Crystal	Space group	Case	Theory	Remark	Result
Mg2PbS3	P-3m1, trigonal	(11-20) face, film thickness 7.6 Å	r²SCAN	-	ionization potential 5.13 eV
Sc3TiN4	Cmmm	neutral Sc vacancy (site 2 of 2), 32-atom cell, from the pure elements	r²SCAN+D3(BJ)-ATM	-	formation energy E_f 6.06 eV
Mg4ZnIn5	P4/mmm, tetragonal	(110) face, film thickness 6.7 Å	r²SCAN	doubtful	near-Fermi-level density of states (DOS, window half-width ≈ 0.2 eV) 0.466 states/eV per atom
In3Ga2P5	Imm2, orthorhombic	-	GGA-PBEsol	-	isotropic aggregate V_P 5.216 km/s; polycrystalline transverse sound velocity 2.909 km/s; θ_D from the mean sound velocity 338.4 K